Calculated properties

crystal  space group  theory  E_form [eV/atom]
Br6 Cs1 Li1 Pt1  #149  r2SCAN+rVV10  -1.0